Computed values

Ge2Se3 in #14 was studied in DFT (r2SCAN), where its magnetic moment equals 0.00 μB per atom.